Computed values

Task: estimate the transition-state theory on HSE06-D3(BJ)//r2SCAN+rVV10 result for the reaction Cl* + MoO2Cl2 → MoO2Cl3* (bound by one of its O in the place of that Cl) on Cl-covered m-HfO$_{2}$($\bar{1}$11) (terminal: 2.3 nm⁻², bridging: 6.9 nm⁻²) (1.31 nm² supercell, gas pressure 10 Pa) (remark: r2SCAN+rVV10 missed its lab check on sticking probabilities; includes the strain of a crowded layer).
Answer: activation energy for reaction out of the adsorbed state from the Arrhenius equation at 250 °C 0.61 eV, decadic logarithm of the rate coefficient in s⁻¹ for reaction out of the adsorbed state at 250 °C 5.6, log k$_{b}$ (base 10, backward reaction, s⁻¹) at 250 °C 6.9 and log10 of the forward rate per site in s⁻¹ at 250 °C, ignoring the reverse reaction -1.5

Task: estimate the transition-state theory on rev-vdW-DF2//r2SCAN+rVV10 result for the reaction O-[C3H9Si]* + HfCl4 → O-HfCl3* + [C3H9Si]Cl at a full inhibitor layer of (dimethylamino)trimethylsilane (bound by SiMe3(NMe2) + H* → SiC3H9* + C2H7N; 2.3 per nm²) on rutile SnO$_{2}$(110) with 4.7 nm⁻² terminal OH and 4.7 nm⁻² bridging OH (1.29 nm² supercell, gas pressure 10 Pa) (remark: not checked against measurements; from a constrained structure, not a true saddle; sensitive to the slab's thickness; the top may be a constrained point on the way into the layer; with estimated vibrations).
Answer: activation energy for reaction out of the adsorbed state from the Arrhenius equation at 250 °C 1.44 eV, decadic logarithm of the rate coefficient in s⁻¹ for reaction out of the adsorbed state at 250 °C -2.2, log k$_{b}$ (base 10, backward reaction, s⁻¹) at 250 °C 2.4 and decadic logarithm of the reaction probability per incident molecule at 250 °C -17.4

Task: estimate the transition-state theory on r2SCAN+rVV10 result for the reaction HfCp(OMe)3 → C8H13HfO3* + H* (by C-H scission; HfCp(OMe)3 = (cyclopentadienyl)trimethoxohafnium) on bare C54-TiSi2(001) (1.57 nm² cell, gas at 10 Pa) (remark: this method missed its lab check on sticking probabilities; other bonds change too; the slab has a lower form).
Answer: activation energy for reaction out of the adsorbed state from the Arrhenius equation at 250 °C 0.84 eV, log10 of the prefactor of the reaction from the adsorbed state in s⁻¹ at 250 °C 13.2, decadic logarithm of the rate coefficient in s⁻¹ for reaction out of the adsorbed state at 250 °C 5.1, log k$_{b}$ (base 10, backward reaction, s⁻¹) at 250 °C 7.3 and decadic logarithm of the reaction probability per incident molecule at 250 °C 0.0

Task: estimate the transition-state theory on r2SCAN+rVV10 result for the reaction Ru(acac)3 → Ru(acac)2* + acac* (Ru(acac)3 = tris(acetylacetonato)ruthenium) on clean Pt(111) (1.67 nm² supercell, gas pressure 10 Pa) (remark: this method missed its lab check on sticking probabilities; a higher saddle may lie on the way; its electronic state is in doubt; the adsorbed molecule has a nearly broken bond; the saddle may be that of another motion).
Answer: activation energy for reaction out of the adsorbed state from the Arrhenius equation at 250 °C 0.87 eV, log10 of the prefactor of the reaction from the adsorbed state in s⁻¹ at 250 °C 12.2, decadic logarithm of the rate coefficient in s⁻¹ for reaction out of the adsorbed state at 250 °C 3.8 and log10 of the forward rate per site in s⁻¹ at 250 °C, ignoring the reverse reaction 3.6

Q: What does transition-state theory on optB88-vdW//r2SCAN+rVV10 give for the reaction Ru(EtCp)2 → C14H17Ru* + H* (by C-H scission, on the surface's metal atoms; Ru(EtCp)2 = bis(ethylcyclopentadienyl)ruthenium) at a full inhibitor layer of octylphosphonic acid (bound by OctPO3H2 → PC8H18O3* + ½ H2; 5.0 per nm²) on clean (100) surface of TiN (1.78 nm² supercell, gas pressure 10 Pa) (remark: not checked against measurements; from a constrained structure, not a true saddle; its electronic state is in doubt; with estimated vibrations)?
A: The activation energy for reaction out of the adsorbed state from the Arrhenius equation at 250 °C is 3.26 eV and the decadic logarithm of the rate coefficient in s⁻¹ for reaction out of the adsorbed state at 250 °C is -17.9.

Q: What does transition-state theory on HSE06-D3(BJ)//r2SCAN+rVV10 give for the reaction [C4H12NSi]* + CoCp(CO)2 → [C4H12NSi]Co(C5H5)(CO)* + CO (CoCp(CO)2 = dicarbonyl(cyclopentadienyl)cobalt) at a full inhibitor layer of bis(dimethylamino)dimethylsilane (bound by SiMe2(NMe2)2 + H* → SiC4H12N* + C2H7N; 2.1 per nm²) on amorphous SiO$_{2}$ film surface with an areal OH density of 4.1/nm² (1.45 nm² supercell, gas pressure 10 Pa) (remark: not checked against measurements; its electronic state is in doubt; one patch of a glass that a learned potential made; the slab has a lower form; with estimated vibrations)?
A: The activation energy for reaction out of the adsorbed state from the Arrhenius equation at 250 °C is 2.03 eV, the decadic logarithm of the rate coefficient in s⁻¹ for reaction out of the adsorbed state at 250 °C is -6.8, the log k$_{b}$ (base 10, backward reaction, s⁻¹) at 250 °C is 11.3 and the decadic logarithm of the reaction probability per incident molecule at 250 °C is -18.7.

Q: What does transition-state theory on optB88-vdW//r2SCAN+rVV10 give for the reaction O-H* + HfCl4 → O-HfCl3* + HCl at a full inhibitor layer of (dimethylamino)trimethylsilane (bound by SiMe3(NMe2) + H* → SiC3H9* + C2H7N; 3.3 per nm²), less one molecule per cell, on Si$_{0.5}$Ge$_{0.5}$(100) with OH on each dimer's Si and H on its Ge, on alternate sides of the row (1.22 nm² supercell, gas pressure 10 Pa) (remark: not checked against measurements; one random arrangement of the alloy; with estimated vibrations)?
A: The activation energy for reaction out of the adsorbed state from the Arrhenius equation at 250 °C is 0.73 eV, the decadic logarithm of the rate coefficient in s⁻¹ for reaction out of the adsorbed state at 250 °C is 6.1, the log k$_{b}$ (base 10, backward reaction, s⁻¹) at 250 °C is 11.0 and the decadic logarithm of the reaction probability per incident molecule at 250 °C is -0.9.

Q: What does transition-state theory on optB88-vdW//r2SCAN+rVV10 give for the reaction Cl* + RuO4 → RuO4Cl* (bound by one of its O in the place of that Cl) on Cl/NH-terminated β-Si$_{3}$N$_{4}$(0001) (6.0 Cl nm⁻², 6.0 NH nm⁻²) (1.50 nm² supercell, gas pressure 10 Pa) (remark: r2SCAN+rVV10 missed its lab check on sticking probabilities; a lower path may exist)?
A: The activation energy for reaction out of the adsorbed state from the Arrhenius equation at 250 °C is 1.70 eV, the decadic logarithm of the rate coefficient in s⁻¹ for reaction out of the adsorbed state at 250 °C is -4.9, the log k$_{b}$ (base 10, backward reaction, s⁻¹) at 250 °C is -0.4 and the log10 of the forward rate per site in s⁻¹ at 250 °C, ignoring the reverse reaction is -13.6.

Q: What does transition-state theory on optB88-vdW//r2SCAN+rVV10 give for the reaction HfCp(NMe2)3 → C11H22HfN3* + H* (by C-H scission; HfCp(NMe2)3 = (cyclopentadienyl)tris(dimethylamido)hafnium) at a full inhibitor layer of benzenethiol (bound by PhSH → C6H5S* + ½ H2; 2.0 per nm²), less one molecule per cell, on bare W(110) (1.48 nm² cell, gas at 10 Pa) (remark: not checked against measurements; with estimated vibrations)?
A: The activation energy for reaction out of the adsorbed state from the Arrhenius equation at 250 °C is 0.46 eV, the decadic logarithm of the rate coefficient in s⁻¹ for reaction out of the adsorbed state at 250 °C is 8.7, the log k$_{b}$ (base 10, backward reaction, s⁻¹) at 250 °C is 1.9 and the decadic logarithm of the reaction probability per incident molecule at 250 °C is 0.0.

Q: What does transition-state theory on r2SCAN+rVV10 give for the reaction O-[C6H12BO2]* + MoO2Cl2 → O-MoO2Cl* + [C6H12BO2]Cl at a full inhibitor layer of pinacolborane (bound by HBpin + H* → BC6H12O2* + H2; 2.7 per nm²) on amorphous Al$_{2}$O$_{3}$ film surface with an areal OH density of 7.2/nm² (1.11 nm² supercell, gas pressure 10 Pa) (remark: not checked against measurements; an unconfirmed saddle; one patch of a glass that a learned potential made; the slab has a lower form; with estimated vibrations)?
A: The activation energy for reaction out of the adsorbed state from the Arrhenius equation at 400 °C is 0.81 eV, the log10 of the prefactor of the reaction from the adsorbed state in s⁻¹ at 400 °C is 11.6, the decadic logarithm of the rate coefficient in s⁻¹ for reaction out of the adsorbed state at 400 °C is 5.5, the log k$_{b}$ (base 10, backward reaction, s⁻¹) at 400 °C is 11.0 and the decadic logarithm of the reaction probability per incident molecule at 400 °C is -7.5.

Q: What does transition-state theory on rev-vdW-DF2//r2SCAN+rVV10 give for the reaction C5H13O2Si* + H2 → C5H14O2Si + H* at a full inhibitor layer of trimethoxy(propyl)silane (bound by Si(nPr)(OMe)3 → SiC5H13O2* + CH2O* + ½ H2; 2.0 per nm²) on clean Mo(110) (1.54 nm² supercell, gas pressure 10 Pa) (remark: r2SCAN+rVV10 missed its lab check on layers' densities and losses; a lower path may exist; an unconfirmed saddle; the saddle may be that of another motion; with estimated vibrations)?
A: The activation energy for reaction out of the adsorbed state from the Arrhenius equation at 250 °C is 1.06 eV, the decadic logarithm of the rate coefficient in s⁻¹ for reaction out of the adsorbed state at 250 °C is 0.0, the log k$_{b}$ (base 10, backward reaction, s⁻¹) at 250 °C is 0.3 and the decadic logarithm of the reaction probability per incident molecule at 250 °C is -11.6.

Task: estimate the transition-state theory on rev-vdW-DF2//r2SCAN+rVV10 result for the reaction Hf(NMe2)4 → C8H23HfN4* + H* (by C-H scission; Hf(NMe2)4 = tetrakis(dimethylamido)hafnium) at a full inhibitor layer of (dimethylamino)dimethyl(octyl)silane (bound by SiMe2(nOct)(NMe2) → SiC12H28N* + ½ H2; 1.9 per nm²), less one molecule per cell, on bare Ru(0001) (1.57 nm² cell, gas at 10 Pa) (remark: not checked against measurements; an unconfirmed saddle; the inhibitors move aside, over an unknown barrier; the reference layer relaxed to a lower form; with estimated vibrations).
Answer: activation energy for reaction out of the adsorbed state from the Arrhenius equation at 250 °C 0.52 eV, decadic logarithm of the rate coefficient in s⁻¹ for reaction out of the adsorbed state at 250 °C 3.6, log k$_{b}$ (base 10, backward reaction, s⁻¹) at 250 °C 9.3 and decadic logarithm of the reaction probability per incident molecule at 250 °C -6.6

Q: What does transition-state theory on HSE06-D3(BJ)//r2SCAN+rVV10 give for the reaction Ge2H6 → GeH2(GeH3)* + H* on bare Ge(100) in the p(2×2) buckled-dimer reconstruction (1.28 nm² supercell, gas pressure 10 Pa) (remark: r2SCAN+rVV10 missed its lab check on sticking probabilities; a lower path may exist)?
A: The activation energy for reaction out of the adsorbed state from the Arrhenius equation at 250 °C is 0.55 eV, the decadic logarithm of the rate coefficient in s⁻¹ for reaction out of the adsorbed state at 250 °C is 6.5, the log k$_{b}$ (base 10, backward reaction, s⁻¹) at 250 °C is -2.9 and the log10 of the forward rate per site in s⁻¹ at 250 °C, ignoring the reverse reaction is 1.7.

Q: What does transition-state theory on r2SCAN+rVV10 give for the reaction HfCp2Me2 → Hf(C5H5)2Me* + Me* (HfCp2Me2 = bis(cyclopentadienyl)dimethylhafnium) at a full inhibitor layer of 3-hexyne (bound by hexyne → C6H9* + ½ H2; 2.7 per nm²) on clean Cu(111) (1.48 nm² supercell, gas pressure 10 Pa) (remark: not checked against measurements; from a constrained structure, not a true saddle; the inhibitors move aside, over an unknown barrier; with estimated vibrations)?
A: The activation energy for reaction out of the adsorbed state from the Arrhenius equation at 250 °C is 1.61 eV, the log10 of the prefactor of the reaction from the adsorbed state in s⁻¹ at 250 °C is 12.0, the decadic logarithm of the rate coefficient in s⁻¹ for reaction out of the adsorbed state at 250 °C is -3.4 and the log10 of the forward rate per site in s⁻¹ at 250 °C, ignoring the reverse reaction is -12.6.

Task: estimate the transition-state theory on rev-vdW-DF2//r2SCAN+rVV10 result for the reaction HfCl4 → HfCl3* + Cl* at a full inhibitor layer of 3-hexyne (bound by hexyne → C6H9* + ½ H2; 3.4 per nm²), less one molecule per cell, on bare Co(0001) (1.47 nm² cell, gas at 10 Pa) (remark: not checked against measurements; from a constrained structure, not a true saddle; the top may be a constrained point on the way into the layer; with estimated vibrations).
Answer: activation energy for reaction out of the adsorbed state from the Arrhenius equation at 250 °C 0.20 eV, decadic logarithm of the rate coefficient in s⁻¹ for reaction out of the adsorbed state at 250 °C 10.5, log k$_{b}$ (base 10, backward reaction, s⁻¹) at 250 °C 9.8 and log10 of the forward rate per site in s⁻¹ at 250 °C, ignoring the reverse reaction 2.4

Q: What does transition-state theory on rev-vdW-DF2//r2SCAN+rVV10 give for the reaction Ru(C6H6)(chd·H)* + H2 → Ru(chd·H)(H2)* + C6H6 on amorphous MoO3 with 4.1 OH per nm² (a model of molybdenum's native oxide), carrying the product of O-H* + Ru(C6H6)(chd) → O-Ru(C6H6)(chd·H)* (1.46 nm² supercell, gas pressure 10 Pa) (remark: not checked against measurements; a lower path may exist; from a constrained structure, not a true saddle; its electronic state is in doubt; one patch of a glass that a learned potential made; the precursor's own reaction is doubtful; with estimated vibrations)?
A: The activation energy for reaction out of the adsorbed state from the Arrhenius equation at 250 °C is 1.54 eV, the decadic logarithm of the rate coefficient in s⁻¹ for reaction out of the adsorbed state at 250 °C is -3.4 and the decadic logarithm of the reaction probability per incident molecule at 250 °C is -16.7.

Q: What does transition-state theory on optB88-vdW//r2SCAN+rVV10 give for the reaction O-H* + MoO2Cl2 → O-MoO2Cl* + HCl at a full inhibitor layer of butylphosphonic acid (bound by BuPO3H2 → PC4H10O3* + H*; 2.8 per nm²) on OH-covered wurtzite CoO(0001) (5.7 bridging OH/nm²) as a model for the native oxide on Co (1.40 nm² supercell, gas pressure 10 Pa) (remark: not checked against measurements; an unconfirmed saddle; its electronic state is in doubt; this method nearly closes the oxide's gap; with estimated vibrations)?
A: The activation energy for reaction out of the adsorbed state from the Arrhenius equation at 400 °C is 0.82 eV, the decadic logarithm of the rate coefficient in s⁻¹ for reaction out of the adsorbed state at 400 °C is 7.1 and the decadic logarithm of the reaction probability per incident molecule at 400 °C is -2.6.

Q: What does transition-state theory on rev-vdW-DF2//r2SCAN+rVV10 give for the reaction Ru(acac)2(CO)* + H2 → RuH(acac)(CO)* + Hacac on amorphous TiO2 with 4.1 OH per nm², carrying the product of Ru(acac)2(CO)2 → Ru(acac)2(CO)* + CO (1.46 nm² cell, gas at 10 Pa) (remark: not checked against measurements; one patch of a glass that a learned potential made)?
A: The activation energy for reaction out of the adsorbed state from the Arrhenius equation at 250 °C is 0.87 eV, the decadic logarithm of the rate coefficient in s⁻¹ for reaction out of the adsorbed state at 250 °C is 1.6 and the decadic logarithm of the reaction probability per incident molecule at 250 °C is -12.5.

Task: estimate the transition-state theory on rev-vdW-DF2//r2SCAN+rVV10 result for the reaction [C4H9O3P]H* + Ru(EtCp)2 → [C4H9O3P]Ru(EtCp)* + EtCpH (Ru(EtCp)2 = bis(ethylcyclopentadienyl)ruthenium) at a full inhibitor layer of butylphosphonic acid (bound by BuPO3H2 + OH* → PC4H10O3* + H2O; 3.8 per nm²), less one molecule per cell, on disordered RuO$_{2}$ on Ru(0001) with an OH density of 3.8 nm⁻² (ruthenium native-oxide model) (1.57 nm² supercell, gas pressure 10 Pa) (remark: not checked against measurements; from a constrained structure, not a true saddle; its electronic state is in doubt; one patch of a glass that a learned potential made; the reference layer relaxed to a lower form; with estimated vibrations).
Answer: activation energy for reaction out of the adsorbed state from the Arrhenius equation at 250 °C 2.20 eV, decadic logarithm of the rate coefficient in s⁻¹ for reaction out of the adsorbed state at 250 °C -7.7, log k$_{b}$ (base 10, backward reaction, s⁻¹) at 250 °C 3.7 and decadic logarithm of the reaction probability per incident molecule at 250 °C -19.5